Computed values

[r2SCAN meta-GGA] F6 Hg1 Re1 [R3̄]: total magnetic moment per atom = 0.00 μB per atom